DFT results

| compound | symmetry | case | method | remark | result |
|---|---|---|---|---|---|
| magnesium cadmium zinc oxide MgCd2ZnO4 | P3m1, no. 156 | (11-20) surface plane, 5.1 Å slab | GGA-PBEsol | - | mean distance to the nearest neighbour 1.993 Å; distance between the film's outermost nuclei 3.762 Å; shortest distance between two atoms 1.871 Å |
| vanadium titanium tantalum carbide VTiTaC3 | I4mm, no. 107 | (110) surface plane, 4.3 Å slab | GGA-PBEsol | - | mean distance to the nearest neighbour 2.057 Å; distance between the film's outermost nuclei 2.252 Å; shortest distance between two atoms 1.972 Å |
| Sn2Pb2I3Br5 | - | 2D sheet | GGA-PBE | doubtful: the cells may differ in a second way, such as a distortion that only some of them made, so their differences needn't come from the stated change | mean distance to the nearest neighbour 3.004 Å; lattice constant a 9.135 Å; lattice constant b 15.55 Å; mean distance from Br to its 3 nearest neighbours 3.065 Å; mean distance from I to its 3 nearest neighbours 3.260 Å |
| TaNbN2 | P-6m2 | (11-20) surface, 8.9 Å film | GGA-PBEsol | - | mean distance to the nearest neighbour 2.102 Å; distance between the film's outermost nuclei 7.341 Å; shortest distance between two atoms 2.001 Å |
| WSBr | F-43m, no. 216 | (001) surface plane, 5.0 Å slab | GGA-PBE | - | mean distance to the nearest neighbour 2.490 Å; distance between the film's outermost nuclei 2.887 Å; shortest distance between two atoms 2.378 Å |
| TiTaAlC | P-3m1 | (10-10) surface, 10.7 Å film | GGA-PBE | - | mean distance to the nearest neighbour 2.287 Å; distance between the film's outermost nuclei 9.354 Å; shortest distance between two atoms 2.040 Å |
| AgO4I | I-42m, no. 121 | (100) surface plane, 7.8 Å slab | GGA-PBEsol | - | mean distance to the nearest neighbour 1.895 Å; distance between the film's outermost nuclei 7.407 Å; shortest distance between two atoms 1.806 Å |
| Hf2Cd intermetallic | I4/mmm, no. 139 | (001) surface plane, 6.9 Å slab | GGA-PBE | - | mean distance to the nearest neighbour 3.099 Å; distance between the film's outermost nuclei 4.416 Å; shortest distance between two atoms 3.099 Å |
| zirconium oxide ZrO2 | Pnma, no. 62 | (001) surface plane, 4.8 Å slab | GGA-PBEsol | - | mean distance to the nearest neighbour 1.995 Å; distance between the film's outermost nuclei 3.345 Å; shortest distance between two atoms 1.948 Å |
| fcc Yb | Fm-3m, no. 225 | (001) surface plane, 16.1 Å slab | r²SCAN | - | mean distance to the nearest neighbour 3.799 Å; distance between the film's outermost nuclei 13.54 Å; shortest distance between two atoms 3.799 Å |
| CoPtAgAl | F-43m | (110) surface, 8.6 Å film | GGA-PBEsol | - | mean distance to the nearest neighbour 2.556 Å; distance between the film's outermost nuclei 7.349 Å; shortest distance between two atoms 2.473 Å |
| CoWP | Pnma | (001) surface, 10.0 Å film | GGA-PBEsol | - | mean distance to the nearest neighbour 2.242 Å; distance between the film's outermost nuclei 8.753 Å; shortest distance between two atoms 2.149 Å |